formula & case & theory & remark & result \\
\hline
F on N's site with added H near the interface of Si3N4 on the polar faces of GaN & 3.2 Å into the GaN from interface 1, the Ga face, (0001), of GaN against Si3N4 & r2SCAN & one site in one model; one charge is only metastable; its depth differs with its charge; the same calculation in HSE06 missed its lab check & energy of the +2/+1 transition level relative to the valence-band edge of GaN -0.32 eV \\
V_O carrying 2 extra H atoms near the SiO$_2$/GaN(1$\bar{1}$00) heterointerface & 0.7 Å into the amorphous SiO2 from interface 1 & TASK & one site in one model; includes a wider rearrangement of the stack; the same calculation in HSE06 missed its lab check & energy of the +2/0 transition level relative to the valence-band edge of GaN 2.42 eV \\